DFT results

Pt$_{2}$GaCrO$_{8}$ (Cmmm, #65); DFT (r2SCAN); shear modulus: 98.9 GPa; Young's modulus: 261 GPa; Poisson ratio: 0.32; density: 8.63 g/cm³; hydrostatic bulk modulus: 240 GPa; universal anisotropy index: 3.5